First-principles data

Crystal & Symmetry & Case & Method & Remark & Result \\
\hline
ordered MoS1.5Te0.5 & P2/m & - & rVV10 & - & electron effective mass 0.70 m0 \\
Ba2S3SeTi & Immm & - & PET-OMat-S (machine-learned potential) & - & V/N 27.0 Å³ per atom \\
AsLaPt & P63/mmc & substitutional Ag on the Pt site, 1 out of 8 & r2SCAN meta-GGA & - & substitutional energy 1.61 eV \\
Ir2TaZr & P4/mmm & - & AM05 & - & DOS within ~0.4 eV of EF 0.735 states/eV per atom \\
chalcopyrite magnesium germanium diarsenide & - & substitutional Ru on the Ge site, 1 out of 8 & DFT-LDA & doubtful: it includes the strain energy of another functional's geometry & substitutional energy 1.62 eV \\
Al5InSb6 & P3m1 & substitutional Ge on the In site, 1 out of 4 & r2SCAN meta-GGA & doubtful: the moment doesn't fit the electron count, so bands are partly filled on this k-mesh & cell spin magnetic moment 0.556 Bohr magnetons; highest spin moment of any atom 0.070 Bohr magnetons \\
Nb2Ru & P-3m1 & (10-10) facet, 15.6 Å thin film & r2SCAN meta-GGA & - & DOS within ~0.2 eV of EF 0.666 states/eV per atom \\
GeO & Imm2 & sheet, 1 layer & rVV10 & - & cleavage energy Ecl 0.17 J/m² \\
I6NbRb & R-3 & - & HSE06 hybrid DFT & doubtful & direction-averaged hole mass mh (harmonic mean) 0.521 m0 \\
Ca3MgSr & Pm-3m & substitutional Eu on the Sr site, 1 out of 6 & DFT (PBEsol) & - & substitutional energy -0.02 eV \\
SbScTe4Tl2 & P2/m & substitutional Hg on the Tl site (site 1 of 2), 1 out of 8 & PET-MAD-S 1.6 (machine-learned potential) & - & substitutional energy 0.71 eV \\
LaZrGe & I4/mmm & Sn substituting for Ge, 1 in 10 & PET-MAD-S 1.6 (machine-learned potential) & - & substitutional energy 0.30 eV \\
Ta2W5 & R-3m & (0001) facet, 6.4 Å thin film & MACE-MPA-0 (machine-learned potential) & - & surface energy per unit area 3.72 J/m² \\
Ge2Mg6Sr & P4/mmm & substitutional Zn on the Ge site, 1 out of 8 & r2SCAN+SOC & doubtful: it includes the strain energy of another functional's geometry & substitutional energy 0.60 eV \\
ordered Ba0.5Sr0.5LaF5 & I4/mmm & - & DFT (PBEsol) & doubtful & electron effective mass 9.05 m0 \\
ordered TiIn0.5Ga0.5 & P4/mmm & - & BEEF-vdW & - & DOS within ~0.4 eV of EF 0.772 states/eV per atom \\